Computed values

PBEsol run on ordered Ba0.25Sr0.75O (P63/mmc) (remark: doubtful: two programs disagree under PBEsol) finished: energy of mixing ΔE_mix (reference states: BaO and SrO, both in space group P63/mmc) = 29.45 meV atom⁻¹